Computed values

Task: estimate the OFR2 result for SrAg$_{8}$Ga$_{4}$ (P-1, triclinic).
Answer: density of states within about 0.4 eV of the Fermi level 0.303 states/eV per atom

Task: estimate the N12 result for Pd$_{15}$AgSn$_{4}$ (P4/mmm, tetragonal).
Answer: density of states within about 0.4 eV of the Fermi level 0.634 states/eV per atom

Q: What does HSE06 give for Cd substituting for Mg in Mg6Si2N (Fm-3m) (1 in 48)?
A: The density of states within about 0.4 eV of the Fermi level is 0.305 states/eV per atom.

Q: What does r2SCAN give for the neutral V$_\text{Bi}$ defect in MgIn$_{2}$Bi (P4/mmm, tetragonal) (32-atom cell)?
A: The density of states within about 0.4 eV of the Fermi level is 0.454 states/eV per atom.

Task: estimate the r2SCAN result for Al$_{4}$Ni (C2/m, monoclinic).
Answer: density of states within about 0.4 eV of the Fermi level 0.326 states/eV per atom

Task: estimate the r2SCAN result for the Ni$_\text{Cu}$ defect (6-fold site) in Co$_{3}$Cu$_{3}$S$_{8}$ (R-3m, rhombohedral) (1 in 6).
Answer: density of states within about 0.4 eV of the Fermi level 0.455 states/eV per atom

Q: What does PBEsol give for the Bi$_\text{Sb}$ defect (6-fold site) in kagome KV$_{3}$Sb$_{5}$ (1 in 15)?
A: The density of states within about 0.4 eV of the Fermi level is 0.612 states/eV per atom.

Q: What does HSE12 give for V substituting for Mo (site 4 of 5) in Ta2WMo5N8 (P3m1) (6.67% V)?
A: The density of states within about 0.4 eV of the Fermi level is 0.253 states/eV per atom.

Q: What does HSEsol give for the neutral V$_\text{Ti}$ defect (6-fold site) in Ti$_{10}$NiSnSb$_{4}$ (C2, monoclinic) (32-atom cell)?
A: The density of states within about 0.4 eV of the Fermi level is 0.692 states/eV per atom.

Q: What does MS2 give for B2 NiAl (Pm-3m)?
A: The density of states within about 0.4 eV of the Fermi level is 0.445 states/eV per atom.

Task: estimate the r2SCAN result for the neutral V$_\text{Hf}$ defect in ordered Hf$_{0.5}$Zr$_{0.5}$N (Pmmn, orthorhombic) (32-atom cell).
Answer: density of states within about 0.4 eV of the Fermi level 0.262 states/eV per atom

Q: What does r²SCAN+SOC give for rock-salt TiN (Fm-3m)?
A: The density of states within about 0.4 eV of the Fermi level is 0.409 states/eV per atom.

Q: What does r2SCAN give for MnPd$_{6}$Al (P4/mmm, tetragonal)?
A: The density of states within about 0.4 eV of the Fermi level is 0.744 states/eV per atom, the spin polarisation near the Fermi level is -4.36 % and the largest spin moment on one atom is 4.225 μB.

Q: What does optB88-vdW give for β-MoB$_{2}$ (R-3m, rhombohedral)?
A: The density of states within about 0.4 eV of the Fermi level is 0.302 states/eV per atom.

Q: What does rVV10 give for MoReSe$_{4}$ (Pmmn, orthorhombic)?
A: The density of states within about 0.4 eV of the Fermi level is 0.435 states/eV per atom, the shear modulus (Hill average) is 27.65 GPa, the Young's modulus (Hill average) is 69.26 GPa and the Poisson's ratio (Hill average) is 0.253.

Task: estimate the r2SCAN result for a neutral Ag-on-Zr antisite (site 2 of 5) in Zr12AgAl3 (P4/mmm) (32-atom cell).
Answer: density of states within about 0.4 eV of the Fermi level 0.877 states/eV per atom

Task: estimate the PBEsol result for the Zr$_\text{Co}$ defect in D019 MoCo$_{3}$ (1 in 18).
Answer: density of states within about 0.4 eV of the Fermi level 1.075 states/eV per atom, spin polarisation near the Fermi level -0.03 % and largest spin moment on one atom 0.121 μB

Q: What does r2SCAN give for Mg$_{3}$YCu$_{8}$ (P1, triclinic)?
A: The density of states within about 0.4 eV of the Fermi level is 0.443 states/eV per atom.

Q: What does PBEsol give for the neutral V$_\text{In}$ defect in Y$_{2}$InSn$_{2}$ (P4/mbm, tetragonal) (30-atom cell)?
A: The density of states within about 0.4 eV of the Fermi level is 0.463 states/eV per atom.

Task: estimate the mBEEF result for a neutral Ru-on-Ga antisite (11-fold site) in HfRuGa5 (P4/mmm) (28-atom cell).
Answer: density of states within about 0.4 eV of the Fermi level 0.422 states/eV per atom

Task: estimate the HSE06 result for the neutral Mo$_\text{Ir}$ defect (site 2 of 2) in VMoIr$_{6}$ (P-6m2, hexagonal) (24-atom cell).
Answer: density of states within about 0.4 eV of the Fermi level 0.397 states/eV per atom

Task: estimate the rVV10 result for the neutral V$_\text{S}$ defect (next to 2 Hf and 1 Pt) in HfPt$_{4}$S$_{4}$Se$_{6}$ (C2/m, monoclinic) (30-atom cell).
Answer: density of states within about 0.4 eV of the Fermi level 0.187 states/eV per atom

Q: What does r²SCAN-L give for Sc$_{2}$Ni$_{12}$P$_{7}$ (P-6, hexagonal)?
A: The density of states within about 0.4 eV of the Fermi level is 0.538 states/eV per atom.

Q: What does HISS give for the Au$_\text{Pd}$ defect in YPt$_{5}$Pd$_{2}$ (Pbam, orthorhombic) (1 in 8)?
A: The density of states within about 0.4 eV of the Fermi level is 0.541 states/eV per atom.

Task: estimate the HSE06 result for W$_{3}$MoGe$_{2}$Si$_{6}$ (C2/m, monoclinic).
Answer: density of states within about 0.4 eV of the Fermi level 0.077 states/eV per atom

Task: estimate the r2SCAN result for Ba$_{2}$Pd$_{6}$AuB (R-3m, rhombohedral).
Answer: density of states within about 0.4 eV of the Fermi level 0.244 states/eV per atom

Q: What does HSE06 give for a neutral Cr vacancy in HfWCr4 (F-43m) (24-atom cell)?
A: The density of states within about 0.4 eV of the Fermi level is 0.517 states/eV per atom.

Task: estimate the r²SCAN+D3(BJ)-ATM result for Y$_{2}$BiPS$_{2}$ (P-4m2, tetragonal) (remark: doubtful).
Answer: density of states within about 0.4 eV of the Fermi level 0.044 states/eV per atom

Task: estimate the GFN1-xTB (tight binding) result for the neutral V$_\text{S}$ defect (site 2 of 2) in TiMo$_{3}$S$_{2}$Se$_{6}$ (P3m1, trigonal) (48-atom cell) (remark: doubtful: it relaxed to a cell whose proportions differ from the given one's by over 8%).
Answer: density of states within about 0.4 eV of the Fermi level 0.379 states/eV per atom

Q: What does PBEsol give for the neutral V$_\text{Pt}$ defect in SrPtIn$_{4}$ (P2$_{1}$/m, monoclinic) (24-atom cell)?
A: The density of states within about 0.4 eV of the Fermi level is 0.412 states/eV per atom.

Q: What does PBEsol give for D019 Fe$_{3}$Sn (P6$_{3}$/mmc, hexagonal)?
A: The density of states within about 0.4 eV of the Fermi level is 0.763 states/eV per atom, the spin polarisation near the Fermi level is -24.50 % and the largest spin moment on one atom is 2.239 μB.
Experimentally, Fe3Sn (P63/mmc) has an ordered moment of 2.27 μB (D0_19, for Fe, 77 K).

Task: estimate the AM05 result for Mg$_{4}$Co (I4/m, tetragonal).
Answer: density of states within about 0.4 eV of the Fermi level 0.572 states/eV per atom